DFT results

According to r2SCAN+U, ZnFeVO4 in C2/m has a Pugh's ratio B/G of 2.63, a longitudinal wave speed cL of 7.30 km/s, a transverse speed of sound of 3.67 km/s, an average sound speed v_avg of 4.12 km/s, a T_Debye of 556 K and a glass limit of κ_lat of 1.7 W m⁻¹ K⁻¹.
At the r2SCAN level, tetragonal MgSc4S5 in I4/m (remark: metallic, and in good metals electrons carry most of the heat) shows a Pugh's ratio B/G of 1.72, a longitudinal wave speed cL of 7.21 km/s, a transverse speed of sound of 4.12 km/s, an average sound speed v_avg of 4.58 km/s, a T_Debye of 523 K and a glass limit of κ_lat of 1.3 W m⁻¹ K⁻¹.
According to r2SCAN, hexagonal Y3CuSnS7 in P63 has a Pugh's ratio B/G of 2.09, a longitudinal wave speed cL of 4.91 km/s, a transverse speed of sound of 2.65 km/s, an average sound speed v_avg of 2.96 km/s, a T_Debye of 317 K and a glass limit of κ_lat of 0.74 W m⁻¹ K⁻¹.
At the r2SCAN+rVV10 level, orthorhombic Rb3NbS4 in Pnma shows a Pugh's ratio B/G of 2.26, a longitudinal wave speed cL of 3.17 km/s, a transverse speed of sound of 1.67 km/s, an average sound speed v_avg of 1.87 km/s, a T_Debye of 176 K and a glass limit of κ_lat of 0.36 W m⁻¹ K⁻¹.
According to r2SCAN+U, monoclinic CaV2O4 in P21/c has a Pugh's ratio B/G of 1.80, a longitudinal wave speed cL of 8.32 km/s, a transverse speed of sound of 4.70 km/s, an average sound speed v_avg of 5.23 km/s, a T_Debye of 708 K and a glass limit of κ_lat of 2.0 W m⁻¹ K⁻¹.
At the r2SCAN level, Mg4Ir7Si6 in Im-3m (remark: metallic, and in good metals electrons carry most of the heat) shows a Pugh's ratio B/G of 2.07, a longitudinal wave speed cL of 5.40 km/s, a transverse speed of sound of 2.93 km/s, an average sound speed v_avg of 3.27 km/s, a T_Debye of 396 K and a glass limit of κ_lat of 1.0 W m⁻¹ K⁻¹.
According to r2SCAN, Sr5VN5 in Pbcm has a Pugh's ratio B/G of 1.94, a longitudinal wave speed cL of 5.47 km/s, a transverse speed of sound of 3.02 km/s, an average sound speed v_avg of 3.37 km/s, a T_Debye of 382 K and a glass limit of κ_lat of 0.93 W m⁻¹ K⁻¹.
At the r2SCAN level, Ba2Zn4AlSi3 in P-4m2 (remark: metallic, and in good metals electrons carry most of the heat) shows a Pugh's ratio B/G of 1.64, a longitudinal wave speed cL of 4.73 km/s, a transverse speed of sound of 2.75 km/s, an average sound speed v_avg of 3.05 km/s, a T_Debye of 330 K and a glass limit of κ_lat of 0.75 W m⁻¹ K⁻¹.